First-principles data

Task: estimate the rev-vdW-DF2 result for atomic O adsorbed on Ru/Si-terminated CsCl-type RuSi(110) precovered with 12.3 Si per nm² (periodic surface cell of 0.97 square nanometres).
Answer: adsorbate net charge from Bader charge analysis -1.63 e, Δφ on adsorption 0.01 eV and largest harmonic frequency of the adsorbed species 711 cm^-1

Q: What does rev-vdW-DF2 give for H2 on Al-terminated Al3Ti(110) with 8.6 I atoms per nm² preadsorbed (periodic surface cell of 1.4 square nanometres) (remark: the surface itself rearranges; the layer rearranges into a lower form than its reference; the layer has a lower arrangement that the search missed; the search may have missed a lower arrangement of the layer; may include a further rebuilding of the surface)?
A: The adsorbate net charge from Bader charge analysis is -0.01 e, the Δφ on adsorption is 0.00 eV and the largest harmonic frequency of the adsorbed species is 4270 cm^-1.

Q: What does rev-vdW-DF2 give for CH3OH adsorbed on Mo(110) with a precoverage of 1.7 C6H6 nm⁻² (periodic surface cell of 1.75 square nanometres)?
A: The adsorbate net charge from Bader charge analysis is -0.08 e, the Δφ on adsorption is -0.19 eV and the largest harmonic frequency of the adsorbed species is 3332 cm^-1.